* polar o-Hf₀.₅Zr₀.₅O₂ co-doped on the cation sublattice with Ga (3.12%) and P (3.12%), stress-free, one quasi-random Hf15Zr15GaPO64 cell, uniform polarization reversal through the tetragonal structure: HSE06 on r2SCAN+rVV10 geometries (remark: the tetragonal structure is distorted) calculated band gap (at the transition state) 5.68 eV